First-principles data

Formula  Case  Functional  Remark  Base-10 logarithm of the forward reaction rate constant in s⁻¹ at 200 °C  Base-10 logarithm of the forward reaction rate constant in s⁻¹ at 300 °C  Base-10 logarithm of the forward reaction rate constant in s⁻¹ at 400 °C
the reaction HCHO* → HCO* + H* on Ir(111) precovered with 7.8 Cl per nm²  1.03 nm² cell  harmonic transition-state theory on rev-vdW-DF2  this method missed its lab check on clean surfaces' barriers; the layer rearranges into a higher form than its reference, and a lower one may exist; an adsorbed state may be short-lived; the search may have missed a lower arrangement of the layer  10.2  10.6  10.9